First-principles data

According to DFT (r2SCAN), PbGe₈C (R3m) has a density of 5.968 g/cm3, a mean NN distance of 2.356 angstrom, a cell parameter a of 3.959 angstrom, a lattice constant c of 49.21 angstrom and an average Pb-site bond length (4 nearest neighbors) of 2.641 angstrom.

At the DFT (r2SCAN) level, Cr₄AgZnTe₈ (F-43m) shows a density of 6.201 g/cm3, a mean NN distance of 2.699 angstrom, a cell parameter a of 11.45 angstrom and an average Te-site bond length (4 nearest neighbors) of 2.732 angstrom.

At the DFT (r2SCAN) level, Cu₂GeTe₃ (copper germanium telluride) (Fdd2) shows a density of 6.009 g/cm3, a mean NN distance of 2.566 angstrom, a cell parameter a of 8.476 angstrom, a unit-cell parameter b of 25.39 angstrom, a lattice constant c of 11.97 angstrom and a shortest interatomic distance involving Cu of 2.547 angstrom. Experiment gives Cu2GeTe3 (phase not stated) a density of 5.92 g/cm³.

At the DFT-PBEsol level, FeNi₇ (P-6m2) shows a density of 9.225 g/cm3, a mean NN distance of 2.448 angstrom, a cell parameter a of 4.919 angstrom, a lattice constant c of 4.009 angstrom and an average Fe-site bond length (12 nearest neighbors) of 2.461 angstrom.

According to DFT-PBEsol, LaAlTa2O8 (P2) has a density of 7.542 g/cm3, a mean NN distance of 1.954 angstrom, a cell parameter a of 4.939 angstrom, a unit-cell parameter b of 5.660 angstrom, a lattice constant c of 5.172 angstrom and a lattice angle β of the conventional cell of 92.95 degrees.

At the DFT (r2SCAN) level, BaMgO₂ (P4/mmm) shows a density of 4.809 g/cm3, a mean NN distance of 2.537 angstrom, a cell parameter a of 3.630 angstrom, a lattice constant c of 5.074 angstrom and an average Mg-site bond length (6 nearest neighbors) of 2.557 angstrom.

According to r2SCAN+D3(BJ), C₅H₄N₂O₃Se₂ (P-1) has a density of 2.656 g/cm3, a mean NN distance of 1.249 angstrom, a cell parameter a of 5.900 angstrom, a unit-cell parameter b of 7.464 angstrom, a lattice constant c of 9.273 angstrom and an average Se-site bond length (2 nearest neighbors) of 1.902 angstrom.

At the DFT (r2SCAN) level, Y₂MoCo₂ (Immm) shows a density of 6.995 g/cm3, a mean NN distance of 2.607 angstrom, a cell parameter a of 3.883 angstrom, a unit-cell parameter b of 5.374 angstrom, a lattice constant c of 8.911 angstrom and an average Mo-site bond length (4 nearest neighbors) of 2.384 angstrom.

At the DFT (r2SCAN) level, Os₆BSi₂ (P-62m) shows a density of 17.61 g/cm3, a mean NN distance of 2.356 angstrom, a cell parameter a of 6.879 angstrom, a lattice constant c of 2.780 angstrom and a d_avg (Os site to first-shell neighbours) of 2.634 angstrom.

According to hybrid DFT (HSE06), Ca2Ta2O7 (Fd-3m) (+0.5% uniaxial strain along [110]) has a density of 6.449 g/cm3, a mean NN distance of 2.051 angstrom, a minimum first-shell distance around O of 1.971 angstrom, a distance from oxygen to the furthest atom in its first coordination sphere of 2.265 angstrom and an average strain perpendicular to the loading direction of -0.107 %.

At the DFT (r2SCAN) level, Cd₂MgSSe₂ (P-3m1) shows a density of 5.709 g/cm3, a mean NN distance of 2.745 angstrom, a cell parameter a of 3.921 angstrom, a lattice constant c of 9.596 angstrom and an average Mg-site bond length (6 nearest neighbors) of 2.742 angstrom.

At the DFT-PBEsol level, TiRhCoGa (I-4m2) shows a density of 8.924 g/cm3, a mean NN distance of 2.565 angstrom, a cell parameter a of 4.190 angstrom, a lattice constant c of 5.922 angstrom and an average Ga-site bond length (8 nearest neighbors) of 2.565 angstrom.